G0W0 from r²SCAN run on AgIn2AsS2 (I-4m2) finished: G0W0 Fermi surface complexity factor for electrons = 0.9, smallest principal electron effective mass (G₀W₀) = 0.09 m0, largest principal electron effective mass (G₀W₀) = 0.11 m0, assured G₀W₀ conduction-band complexity factor = 0.9, assured electron density-of-states effective mass (G0W0) = 0.09 m0
G0W0 from r²SCAN run on ZnSiAsP (I212121) finished: G0W0 Fermi surface complexity factor for electrons = 2.2, smallest principal electron effective mass (G₀W₀) = 0.26 m0, largest principal electron effective mass (G₀W₀) = 1.15 m0, assured G₀W₀ conduction-band complexity factor = 1.5, assured electron density-of-states effective mass (G0W0) = 0.50 m0
G0W0 from r²SCAN run on BiGaTe (Pnma) finished: G0W0 Fermi surface complexity factor for electrons = 3, smallest principal electron effective mass (G₀W₀) = 0.08 m0, largest principal electron effective mass (G₀W₀) = 0.64 m0, assured G₀W₀ conduction-band complexity factor = 3, assured electron density-of-states effective mass (G0W0) = 0.36 m0
G0W0 from r²SCAN run on Ag4SiO4 (P42/n) finished: G0W0 Fermi surface complexity factor for electrons = 1, smallest principal electron effective mass (G₀W₀) = 0.70 m0, largest principal electron effective mass (G₀W₀) = 1.12 m0, assured G₀W₀ conduction-band complexity factor = 1, assured electron density-of-states effective mass (G0W0) = 0.80 m0